Computed values

compound	space group	system	theory	result
In₂SbAs (1 1 2)	P-4m2	terminated by In₂SbAs over In₂SbAs	r²SCAN+rVV10	vertical relaxation of surface indium (negative towards the centre of the slab) -0.52 angstrom; vertical relaxation of surface antimony (negative towards the centre of the slab) 0.39 angstrom; vertical relaxation of surface arsenic (negative towards the centre of the slab) 0.15 angstrom
hafnium copper silicide Hf₂CuSi₄	Cmcm	(0 0 1) slab, terminated by Hf₂CuSi₄ over Hf₂CuSi₄	r2SCAN	vertical relaxation of surface hafnium (negative towards the centre of the slab) -0.10 angstrom; vertical relaxation of surface copper (negative towards the centre of the slab) -0.04 angstrom